1. InIBr2 (P-1): r²SCAN+rVV10 mean Bader charge on indium atoms 1.42 e, mean Bader charge on iodine atoms -0.37 e, mean Bader charge on bromine atoms -0.53 e
2. Sc3FeB7 (Cmcm): r2SCAN meta-GGA mean Bader charge on scandium atoms 1.59 e, mean Bader charge on iron atoms 0.37 e, mean Bader charge on boron atoms -0.74 e
3. Al1 Cu2 Zr2 (Cmmm): r2SCAN meta-GGA mean Bader charge on zirconium atoms 1.23 e, mean Bader charge on copper atoms -1.14 e, mean Bader charge on aluminum atoms -0.18 e
4. Co5InAl4 (P4/mmm): r2SCAN meta-GGA mean Bader charge on cobalt atoms -1.64 e, mean Bader charge on indium atoms 0.29 e, mean Bader charge on aluminum atoms 1.97 e
5. F6 Sr1 V2 (P-31m): r²SCAN+U mean Bader charge on strontium atoms 1.75 e, mean Bader charge on vanadium atoms 1.61 e, mean Bader charge on fluorine atoms -0.83 e
6. F6 Mg1 Mn1 V1 (P42nm): r²SCAN+U mean Bader charge on magnesium atoms 1.80 e, mean Bader charge on manganese atoms 1.66 e, mean Bader charge on vanadium atoms 1.63 e, mean Bader charge on fluorine atoms -0.85 e
7. SrZnOsO5 (P-1): r2SCAN meta-GGA mean Bader charge on strontium atoms 1.66 e, mean Bader charge on zinc atoms 1.34 e, mean Bader charge on osmium atoms 2.60 e, mean Bader charge on oxygen atoms -1.12 e
8. Cu1 O6 Sr2 W1 (I4/mmm): r²SCAN+U mean Bader charge on strontium atoms 1.66 e, mean Bader charge on copper atoms 1.30 e, mean Bader charge on tungsten atoms 3.17 e, mean Bader charge on oxygen atoms -1.30 e